Formula; System; Functional; Remark; Result
InP/ZnSe₀.₃₇₅Te₀.₆₂₅ interface, coherently strained to (110)-oriented InP; -; HSE06 + SOC; this method failed a lab check: barrier for electrons; conduction band discontinuity ΔEc (positive if higher in ZnSe₀.₃₇₅Te₀.₆₂₅) 0.642 eV
AlInP₂(112) (P4̄m2) [zincblende (110)]/LaAsTe(001) (Pnma) interface; -; r2SCAN+rVV10; -; "W_sep 0.72 J m-2; d_min (film–substrate) 2.80 angstrom; interfacial dipole shift 0.62 eV"
type-A NiSi₂(111)/Si(111) interface with Se substituted for Si; 1.95 × 10¹⁴ atoms per square centimeter; r²SCAN; "a lone dopant may differ; an idealized interface; this method failed its lab check"; "E(impurity at interface) − E(impurity in bulk Si) -0.95 eV; E_seg (relative to bulk NiSi₂) -1.21 eV; relative solute energy in bulk NiSi₂ (solute in bulk Si taken as zero) 0.25 eV; change in the conduction-band Schottky barrier with dopant segregation (doped − undoped) -0.29 eV"
Mg2Au on AlN(0001); -; r2SCAN with HSE06 band edges; this method failed its lab check; "electron barrier height 2.38 eV; hole barrier height 3.23 eV"